Simulation summary

Task: estimate the HSE06 result for a Mn_{Cu} center (8-fold site) in FeCuSb (R3m) (1 out of 8).
Answer: density of states within about 0.4 eV of the Fermi energy 0.327 states/eV per atom, near-E_F spin polarization -15.69 %, M_tot per cell 26.52 μ_B and highest spin moment of any atom 3.982 μ_B

Task: estimate the HISS result for a (100) surface slab of IrCaP (thickness t ≈ 8 Å (ordered-cell indices), Ba substitution at the outermost Ca sites).
Answer: density of states within about 0.2 eV of the Fermi energy 0.302 states/eV per atom, near-E_F spin polarization 29.93 % and highest spin moment of any atom 0.129 μ_B

Q: What does r²SCAN give for Cu2Ag3Co (C2/m)?
A: The softest optical mode frequency at q = 0 (negative if unstable) is -40.89 cm⁻¹.

Q: What does HSE06 give for Cd7SSe2Te4 (Cm)?
A: The calculated widest band gap in the vicinity of the Fermi level is 1.270 eV and the calculated HOMO-LUMO gap is 1.270 eV.

Task: estimate the r²SCAN result for SnZrCa2PN3 (Pm).
Answer: density of states within about 0.4 eV of the Fermi energy 0.040 states/eV per atom and ΔH_mix relative to Ca2ZrSnN4 (P2/m) and Ca2ZrSnP4 (P2/m) 177.6 meV/atom

Task: estimate the r²SCAN result for a Sc_{Li} center (site 1 of 2) in hexagonal dilithium peroxide (P63/mmc) (1 out of 16).
Answer: substitution energy E_sub -3.79 eV

Task: estimate the evGW0@r2SCAN result for a S_{Cl} center in NbCl2BrI (Immm) (1 out of 12).
Answer: calculated widest band gap in the vicinity of the Fermi level 1.865 eV and calculated HOMO-LUMO gap 1.865 eV

Task: estimate the r2SCAN+D3(BJ)-ATM result for a Bi_{Sc} center in B1 scandium monosulphide (1 out of 27) (remark: doubtful).
Answer: substitution energy E_sub 5.37 eV

Q: What does rVV10 give for an atomically thin sheet of SnTi2ZrSe8 (C2/m) (2 ML) (remark: doubtful: the cells may differ in a second way, such as a distortion that only some of them made, so their differences needn't come from the stated change)?
A: The density of states within about 0.2 eV of the Fermi energy is 0.193 states/eV per atom.

Q: What does vdW-DF give for Co substituting for Ir (site 2 of 2) in Mg2Ir3Zn3 (Amm2) (1 in 9)?
A: The density of states within about 0.4 eV of the Fermi energy is 0.553 states/eV per atom, the near-E_F spin polarization is -20.31 %, the M_tot per cell is 1.186 μ_B and the highest spin moment of any atom is 1.243 μ_B.

Task: estimate the MS-PBEl result for A15 SnV3 (Pm-3n).
Answer: density of states within about 0.4 eV of the Fermi energy 1.276 states/eV per atom

Q: What does MEAM (force field) give for the (100) surface plane of Pd2Co (C2/m) (9.7 Å slab)?
A: The surface energy per unit area is 1.95 J m-2.

Task: estimate the HISS result for the (0001) surface of hexagonal LaH3O3 (P63/m) (3.8 Å film).
Answer: CBM depth below vacuum 0.97 eV

Task: estimate the r²SCAN result for the (100) surface plane of TiGeO4 (I-4m2) (5.6 Å slab).
Answer: CBM depth below vacuum 4.35 eV

Q: What does HSE06 give for In substituting for Si in Hf3Si2 (P4/mbm) (1 in 12)?
A: The substitution energy E_sub is 2.37 eV.

Q: What does r2SCAN+rVV10 give for an atomically thin sheet of PbGe2Br6 (C2/m) (3 ML)?
A: The ionization energy is 6.72 eV.